First-principles data

Task: estimate the r2SCAN result for Nb4Ga3 (space group P6/mmm).
Answer: average volume per atom 16.4 A^3/atom

Q: What does r2SCAN give for AuAgCu$_6$In$_4$ (space group P3m1, trigonal)?
A: The average volume per atom is 16.0 A^3/atom.

Q: What does PBEsol give for NiAg$_8$In$_5$ (space group Amm2, orthorhombic) (pressurized to 20 GPa)?
A: The average volume per atom is 15.7 A^3/atom.

Task: estimate the r2SCAN result for W$_4$Ir$_2$PtAg (space group Pmm2, orthorhombic) (-0.5% equibiaxial strain in (001)).
Answer: distance from Ir to its farthest first-shell neighbor 2.866 angstrom and lattice strain Δd/d$_0$ of the (001) planes 0.373 %